r²SCAN run on Ge4 Hf1 La2 Pt3 [C222], point defect As_Ge (site 1 of 3), 1 in 12 finished: density of states within about 0.4 eV of the Fermi level = 0.341 states/eV per atom
HSE run on Mg1 Tb1 [Pm3̄m], point defect Mn_Mg, 25% Mn (remark: doubtful: the cells may be in different spin or electronic states, so their differences needn't come from the stated change) finished: density of states within about 0.4 eV of the Fermi level = 0.699 states/eV per atom, spin polarisation near the Fermi level = 5.54 %, net spin moment of the cell = 31.52 μB, largest spin moment on one atom = 6.291 μB
GGA-PBEsol run on diuranium trinitride (U₂N₃) [P3̄m1], point defect Hf_U, 1 in 12 finished: density of states within about 0.4 eV of the Fermi level = 1.199 states/eV per atom, spin polarisation near the Fermi level = 58.83 %, net spin moment of the cell = 15.94 μB, largest spin moment on one atom = 1.112 μB
GGA-PBEsol run on As1 Bi1 La2 [R3̄m] (remark: doubtful: the average over energy may be far from the value at the Fermi level itself, and can even change the other way) finished: density of states within about 0.4 eV of the Fermi level = 0.242 states/eV per atom
rev-vdW-DF2 run on Co3 Cu1 Nb1 Ta1 [Amm2] finished: density of states within about 0.4 eV of the Fermi level = 1.347 states/eV per atom
OFR2 run on Hf1 N4 Ti5 Zr2 [Pmm2] finished: density of states within about 0.4 eV of the Fermi level = 0.516 states/eV per atom
BLYP run on Pd2 Sb1 Te3 [P3̄] finished: density of states within about 0.4 eV of the Fermi level = 0.479 states/eV per atom
TPSS run on Cu3Au-type TiIr₃ finished: density of states within about 0.4 eV of the Fermi level = 0.730 states/eV per atom